Simulation summary

thermal atomic layer deposition of ZrAl3 on the Al-terminated (110) surface of D0₂₃ ZrAl3 using sequential ZrCl4, AlI3 and H2 pulses (doses: 10 Pa for 2 s then 100 Pa for 10 s then 100 Pa for 10 s, with 5 s purges) was studied in a mean-field microkinetic model on rev-vdW-DF2 (worse than guessing on published processes) (remark: this model missed its lab check; saturation is unsure, as dense layers rebuild the surface; etching; that may be false, as this functional puts deposition too far uphill; the amount may depend on the film's assumed reach), where its net Al deposition per ALD cycle at 400 °C equals -11 atoms/nm² and its net Zr deposition per ALD cycle at 400 °C equals -3.8 atoms/nm². Within a mean-field microkinetic model on optB88-vdW//rev-vdW-DF2 (worse than guessing on published processes), thermal ALD of CuAl on Al/Cu-terminated η2-CuAl(001) (axes b < c < a) from [CuCl]3, then AlI3, then H2 (doses: 10 Pa for 2 s then 100 Pa for 10 s then 100 Pa for 10 s, with 5 s purges) (remark: this model missed its lab check; growth may be false or begin too cold, as the functionals may put it too far downhill; growth from the precursor alone may be false; saturation is unsure, as dense layers rebuild the surface; self-limited growth, off the film's composition) is found to have a net Al deposition per ALD cycle at 100 °C of 0.00 atoms/nm², a net Cu deposition per ALD cycle at 100 °C of 2.5 atoms/nm², a net Al deposition per ALD cycle at 200 °C of 0.00 atoms/nm², a net Cu deposition per ALD cycle at 200 °C of 6.9 atoms/nm², a net Al deposition per ALD cycle at 300 °C of 0.00 atoms/nm² and a net Cu deposition per ALD cycle at 300 °C of 9.4 atoms/nm². thermal atomic layer deposition of NiAl on the aluminum-terminated (100) surface of NiAl from Ni(1,4-diisopropyl-1,4-diazabutadiene)2 followed by AlH(CH3)2 (doses: 10 Pa for 2 s then 100 Pa for 10 s, with 5 s purges, iPr-dad: 1,4-diisopropyl-1,4-diazabutadiene) was studied in a mean-field microkinetic model on r2SCAN+rVV10//rev-vdW-DF2 (worse than guessing on published processes) (remark: this model missed its lab check; the model has no sink for the precursor's carbon, so any that stays limits growth; no growth of NiAl, with solid C favoured; that may be false, as this functional puts deposition too far uphill; the co-reactant alone keeps depositing its own metal; not yet steady), where its net Al deposition per ALD cycle at 100 °C equals 0.53 atoms/nm² and its net Ni deposition per ALD cycle at 100 °C equals 0.00 atoms/nm². Within a mean-field microkinetic model on optB88-vdW//rev-vdW-DF2 (worse than guessing on published processes), thermal ALD of Ni2Al3 on Al-terminated Ni2Al3(10-11) from Ni(iPr-dad)2, then Al(CH3CH(CH2)CH3)3 (doses: 10 Pa for 2 s then 100 Pa for 10 s, with 5 s purges, iPr-dad: 1,4-diisopropyl-1,4-diazabutadiene) (remark: this model missed its lab check; the precursor already loosens a ligand as it lands; the model has no sink for the precursor's carbon, so any that stays limits growth; the cycles deposit an excess of the co-reactant's metal, with solid AlN favoured; the co-reactant alone keeps depositing its own metal) is found to have a net Al deposition per ALD cycle at 100 °C of 13 atoms/nm², a net Ni deposition per ALD cycle at 100 °C of 0.00 atoms/nm², a net Al deposition per ALD cycle at 300 °C of 40000 atoms/nm², a net Ni deposition per ALD cycle at 300 °C of 0.00 atoms/nm², a net Al deposition per ALD cycle at 400 °C of 190000 atoms/nm² and a net Ni deposition per ALD cycle at 400 °C of 0.00 atoms/nm². thermal ALD of CuAl2 on Al-terminated θ-CuAl2(001) from Cu(hfac)(vtms), then AlI3, then H2 (doses: 10 Pa for 2 s then 100 Pa for 10 s then 100 Pa for 10 s, with 5 s purges, hfac: hexafluoroacetylacetonate, vtms: vinyltrimethylsilane, SiC5H12) was studied in a mean-field microkinetic model on rev-vdW-DF2 (worse than guessing on published processes) (remark: this model missed its lab check; the model has no sink for the precursor's carbon, so any that stays limits growth; saturation is unsure, as dense layers rebuild the surface; no growth of CuAl2, with solid Al2O3 favoured; that may be false, as this functional puts deposition too far uphill), where its net Al deposition per ALD cycle at 200 °C equals -0.013 atoms/nm² and its net Cu deposition per ALD cycle at 200 °C equals 0.00 atoms/nm². Within a mean-field microkinetic model on r2SCAN+rVV10//rev-vdW-DF2 (worse than guessing on published processes), thermal ALD of RhAl on Al/Rh-terminated RhAl(110) from Rh(C2H4)2Cp, then Al(CH3)2Cl, then H2 (doses: 10 Pa for 2 s then 100 Pa for 10 s then 100 Pa for 10 s, with 5 s purges) (remark: this model missed its lab check; the model has no sink for the precursor's carbon, so any that stays limits growth; no growth of RhAl; that may be false, as this functional puts deposition too far uphill; not yet steady) is found to have a net Al deposition per ALD cycle at 100 °C of 0.047 atoms/nm² and a net Rh deposition per ALD cycle at 100 °C of 0.047 atoms/nm². thermal ALD of RuAl on Al/Ru-terminated RuAl(110) from Ru(CO)5, then Al(CH3)3 (doses: 10 Pa for 2 s then 100 Pa for 10 s, with 5 s purges) was studied in a mean-field microkinetic model on r2SCAN+rVV10//rev-vdW-DF2 (worse than guessing on published processes) (remark: this model missed its lab check; growth from the precursor alone may be false; the model has no sink for the precursor's carbon, so any that stays limits growth; saturation is unsure, as dense layers rebuild the surface; the slab's lower magnetic state isn't used; no growth of RuAl, with solid C favoured; that may be false, as this functional puts deposition too far uphill), where its net Al deposition per ALD cycle at 100 °C equals 0.00 atoms/nm², its net Ru deposition per ALD cycle at 100 °C equals 0.00 atoms/nm², its net Al deposition per ALD cycle at 300 °C equals 0.00 atoms/nm², its net Ru deposition per ALD cycle at 300 °C equals 0.00 atoms/nm², its net Al deposition per ALD cycle at 400 °C equals 0.00 atoms/nm² and its net Ru deposition per ALD cycle at 400 °C equals 0.00 atoms/nm². Within a mean-field microkinetic model on r2SCAN+rVV10//rev-vdW-DF2 (worse than guessing on published processes), thermal ALD of Al3Ti on Al-terminated Al3Ti(110) from Ti(C6H6)2, then Al(CH3CH(CH2)CH3)3 (doses: 10 Pa for 2 s then 100 Pa for 10 s, with 5 s purges) (remark: this model missed its lab check; the model has no sink for the precursor's carbon, so any that stays limits growth; the cycles deposit an excess of the co-reactant's metal, with solid C favoured; the co-reactant alone keeps depositing its own metal; not yet steady) is found to have a net Al deposition per ALD cycle at 200 °C of 1.1 atoms/nm², a net Ti deposition per ALD cycle at 200 °C of 0.00 atoms/nm², a net Al deposition per ALD cycle at 400 °C of 6.9 atoms/nm² and a net Ti deposition per ALD cycle at 400 °C of 0.00 atoms/nm². Within a mean-field microkinetic model on optB88-vdW//rev-vdW-DF2 (worse than guessing on published processes), thermal ALD of CoAl on Al/Co-terminated CoAl(110) from Co(Me-amd)2, then Al(N(CH3)2)3, then H2 (doses: 10 Pa for 2 s then 100 Pa for 10 s then 100 Pa for 10 s, with 5 s purges, Me-amd: N,N'-dimethylacetamidinate) (remark: this model missed its lab check; the model has no sink for the precursor's carbon, so any that stays limits growth; self-limited growth, with solid AlN favoured) is found to have a net Al deposition per ALD cycle at 200 °C of 0.34 atoms/nm².